According to vdW-DF3-opt1, CaO4Sr (010) (C2/m) (9.5 Å film) has an electron affinity (EA) of 1.71 eV.